DFT results

When the complex formed by Sn substituting for Zn and a Zn-site vacancy (Sn_Zn–V_Zn) in zincite (zinc oxide) (charge +1, spin 1/2, about C1 symmetry, nucleus: Zn with 4 O at 1.94 to 2.00 Å, 2.0 Å from the atom with the most spin) is calculated with HSE (remark: the isotropic part lacks core polarization), the isotropic ⁶⁷Zn hyperfine coupling a is -20.0 MHz and the axial ⁶⁷Zn hyperfine coupling b (A∥ = a + 2b) is -1.90 MHz.

When the complex formed by a Zn-on-Ga antisite defect and a Zn-on-Ga antisite defect (Zn_Ga–Zn_Ga) in InGaZnO4 (IGZO) (space group P2/m, monoclinic) (Ga and Zn ordered in rows, charge -1, spin 1/2, about Cs symmetry, nucleus: Zn with 4 O at 1.96 to 2.04 Å, part of the defect, 2.04 Å from the atom with the most spin, mean of 2 alike) is calculated with r²SCAN on HSE06 geometries (remark: the isotropic part lacks core polarization), the isotropic ⁶⁷Zn hyperfine coupling a is -13.0 MHz and the axial ⁶⁷Zn hyperfine coupling b (A∥ = a + 2b) is -0.90 MHz.

When Al on Si's site next to Zn on Si's site in diamond cubic Si (space group Fd-3m) (charge 0, spin 1/2, about Cs symmetry, nucleus: Zn with 3 Si at 2.32 to 2.39 Å and 1 Al at 2.88 Å, part of the defect, 2.39 Å from the atom with the most spin) is calculated with DD-PBE0 on HSE06 geometries (remark: the cell is far too small for this state; the isotropic part lacks core polarization), the isotropic ⁶⁷Zn hyperfine coupling a is -10.4 MHz and the axial ⁶⁷Zn hyperfine coupling b (A∥ = a + 2b) is 6.74 MHz.